DFT results

Ce3Ni6Si2 in Im-3m
functional: r2SCAN meta-GGA
plasma energy: 1.28 eV
root mean square (RMS) electron velocity on the Fermi surface: 0.99 ×10⁵ m/s
product of electrical resistivity ρ and carrier mean free path λ: 33.5 ×10⁻¹⁶ Ω m²
current spin polarisation P: 80 %